First-principles data

## BaSrTi2O6 (Cm), +1.5% biaxial strain in the (001) plane
DFT-PBEsol results
cell volume per atom: 12.5 Å^3/atom

## SiGe (C2/m)
PBE0@PBE results
calculated energy gap: 1.66 eV
experiment: Si0.5Ge0.5 (alloy, amorphous): optical gap 1.45 eV (film, hydrogenated a-Si,Ge:H, about 50 at.% Ge, glow discharge, Tauc plot)

## Ga₃AlSb₄ (P1, #1), Cm ordered phase, 42% dissimilar pairs
PET-OMat-S (machine-learned potential) results
ΔE vs. Pm order: -0.004 meV per atom

## rutile titanium(IV) oxide, -1.5% [001] uniaxial strain
revPBE results
calculated min. direct gap: 1.937 eV
experiment: unstrained TiO2 (rutile, P42/mnm): smallest direct gap 3.2 eV